Calculated properties

Formula, Symmetry, Theory, Result
SrAgAuGa2, Imm2, r²SCAN, Ag 4d orbital occupancy per atom 9.8; EF-referenced center of mass of the occupied Ag 4d partial DOS -5.12 eV; Au 5d orbital occupancy per atom 9.7; EF-referenced center of mass of the occupied Au 5d partial DOS -4.85 eV; Ga 4s orbital occupancy per atom 1.3; EF-referenced center of mass of the occupied Ga 4s partial DOS -6.41 eV
TiNi3Al2, P4/mmm, r²SCAN, Vzz at the Al nucleus 0.12 ×10²¹ V/m²; EFG asymmetry parameter η at the Al site 0.00; Al NQCC (absolute value) 0.424 MHz; highest ν_NQR(Al) 0.127 MHz
calcium neptunium zirconium oxide CaNpZrO6, No. 163, HSE06, theoretical lowest direct bandgap 3.92 eV
CoIr2Ga4 intermetallic, No. 166, r²SCAN, total magnetic moment per atom 0.2 Bohr magnetons per atom
C14H8Br2S2, No. 15, r2SCAN+rVV10 shifted to the HSE06 gap, absorption threshold for vertical transitions at α = 1 μm⁻¹ 3.81 eV; theoretical absorption onset relative to the band gap 0.07 eV; absorption threshold for vertical transitions at α = 10 μm⁻¹ 4.38 eV; α at 589 nm (direct transitions only) 0.00 per μm; photovoltaic efficiency limit of a 0.5 μm film from direct optical transitions 0.2 %
RhAu2Zn6, C2/m, r²SCAN, stiffness coefficient c44 82.1 GPa; stiffness coefficient c55 44.4 GPa; stiffness coefficient c66 64.3 GPa; stiffness coefficient c15 2.7 GPa; stiffness coefficient c25 11.2 GPa; stiffness coefficient c35 -8.8 GPa
zinc nickel gold oxide ZnNiAu2O6, No. 15, r2SCAN+U, Vzz at the Zn nucleus -5.99 ×10²¹ V/m²; EFG asymmetry parameter η at the Zn site 0.17; Zn NQCC (absolute value) 17.7 MHz; highest ν_NQR(Zn) 5.27 MHz; Vzz at the Ni nucleus -1.68 ×10²¹ V/m²; EFG asymmetry parameter η at the Ni site 0.45
dysprosium nickel silicide Dy2Ni3Si5, No. 72, r²SCAN, interband ε2 at 0.5 eV 63; interband ε2 at 0.75 eV 44; interband ε2 at 1 eV 38; interband ε2 at 1.25 eV 28; interband ε2 at 1.5 eV 21; interband ε2 at 2 eV 18